{"formula": "Zn2P2S6", "sg": "C2/m", "xc": "r²SCAN+rVV10", "avg. Bader charge (Zn) [e]": 1.01, "avg. Bader charge (P) [e]": 1.28, "avg. Bader charge (S) [e]": -0.76}